Simulation summary

## α-cristobalite SiO2(101) with 4.9 single silanols per nm², reaction O-AlMeCl* + OH → O-AlCl(OH)* + Me (ligand's substitution by a radical; following O-H* + AlMe2Cl → O-AlMeCl* + CH4; the grafted Al is bonded to one O and one OH of the surface), 1.63 nm² cell
r2SCAN+rVV10 results
zero-point energy correction to the reaction energy from the separated reactants to the separated products: -0.02 eV

## hydrogen-covered germanium (001) 2×1 surface, reaction GeH4(g) + H* → GeH3* + H2(g) (exchange with a surface group; the molecule's Ge atom gives one of its own H atoms to the leaving group, and takes the surface's) at a surface Sn atom next to Ge, surface cell area 2.56 nm²
r2SCAN+rVV10 results
remark: the path's product lies well above the lowest
zero-point energy correction to the reaction energy from the separated reactants to the separated products: -0.15 eV

## amorphous Si3N4 with 4.3 NH2 and 4.3 NH per nm², reaction N-H* + InMe3 → N-InMe2* + CH4 (first ligand exchange), 1.16 nm² surface cell
r2SCAN+rVV10 results
remark: its edge-sharing tetrahedra may be unusually reactive; one patch of a glass that a learned potential made
zero-point energy correction to the reaction energy (separated reactants to separated products): 0.01 eV

## amorphous fluorinated silicon oxide (SiOF) with 7 at.% fluorine (simulation cell Si₃₆F₈O₆₈), reaction Si-O + HBr → Si-Br + H-O of one molecule with one Si-O bond, single site selected for low ETS, d(Si–O) = 1.62 Å, θ(Si–O–Si) = 122°, attacked Si bonded to 1 F + 3 O, leaving O to 2 Si
r2SCAN+rVV10 results
remark: the glass is a bond-switching model; the attacked bond doesn't fully break
zero-point contribution to the energy of reaction (referenced to the isolated molecule and pristine glass): 0.13 eV